V2WFe intermetallic (Fm-3m), (1 1 0) slab, 10.4 Å thick film | r²SCAN+rVV10 (remark: doubtful) | work function 4.83 eV
CoSn4 intermetallic (P4/nbm), (1 0 0) slab, 9.3 Å thick film | DFT (LDA) | work function 4.43 eV
TaPd (P4/mmm), (110) surface, 5.9 Å film | HISS | work function 4.29 eV
strontium zinc antimonide (SrZnSb2) (Pnma), (0 1 0) slab, 10.9 Å thick film | DFT-PBEsol | work function 3.99 eV
Y6Bi3TeSe2 (C2/m), (010) surface, 12.8 Å film | DFT-r2SCAN | work function 3.20 eV
Ta5Mo2 intermetallic, (001)-oriented film, around 14 Å thick, {310} surface in the parent cubic setting | DFT-PBEsol | work function 3.84 eV
strontium yttrium telluride (Sr4YTe5) (I4/m), (1 1 0) slab, 7.2 Å thick film | DFT-r2SCAN | work function 2.00 eV
CrZn4 intermetallic (I4/m), (1 1 0) slab, 12.6 Å thick film | r²SCAN+rVV10 | work function 4.19 eV
scandium platinum copper germanide (Sc3Pt3CuGe2) (P-62m), (10-10) slab, 17.0 Å thick film | DFT-HSE06 | work function 3.96 eV
RhPt5 intermetallic, (100)-oriented film, thickness ~10 Å, Ir replacing the outermost Pt atoms | DFT-PBEsol | work function 5.73 eV
lanthanum iridium germanide (La2IrGe), (100)-oriented film, about 11 Å thick, orientation given in the ordered crystal's axes, with yttrium in place of the outermost lanthanum | rVV10 | work function 3.77 eV
Cu5Zn2Al intermetallic, (100)-oriented film, ~7 Å thick ({110} of the parent tetragonal lattice), outermost Al replaced by Sn | HISS | work function 4.46 eV
ScAu5 intermetallic (P-62m), (10-10) slab, 8.6 Å thick film | WC | work function 4.78 eV
Ge4SSe3, Sb replacing Ge (site 1 of 3) in a sheet, 1 of 16 replaced | DFT-PBEsol (remark: doubtful) | work function 3.48 eV
Hf2ZrTaSe8 (Pm), sheet, 1 layer | rev-vdW-DF2 (remark: doubtful) | work function 5.24 eV
VRh intermetallic (Cmmm), (1 0 0) slab, 11.5 Å thick film | DFT-HSE06 | work function 4.57 eV